First-principles data

compound; symmetry; method; result
Ba₃Sr₂InAl₅; P6̄m2, no. 187; r²SCAN; ρλ figure of merit along the worst transport axis 45.9 ×10⁻¹⁶ Ω m²
Bi2ScIrO8; Cmmm; r²SCAN; "second-order elastic constant C44 58.2 GPa; second-order elastic constant C55 86.6 GPa; second-order elastic constant C66 23.7 GPa"
LaRuGa₆; P4/mmm, no. 123; r²SCAN; "width of the energy range where the principal components of Re ε differ in sign 0.00 eV; absorptive part ε2 of the interband dielectric function averaged from 800 to 2500 nm 42"
HfTiAs₂; P3̄m1, no. 164; r²SCAN; arsenic 4p band centre (filled states only, Fermi level at zero) -3.97 eV